DFT results

an interstitial O2 molecule in amorphous InGaZnO4 of low density (5.53 g/cm³), charge -2, as a peroxide ion, with O bonded to Zn at 1.98 Å, Zn at 2.00 Å, and O bonded to Zn at 2.03 Å, In at 2.19 Å | DFT (r2SCAN) (remark: a learned potential made the glass) | O–O bond length: 1.483 Å | ω_max of the defect (harmonic, host fixed): 870 cm^-1 | mean Bader charge on those oxygen atoms: -0.69 e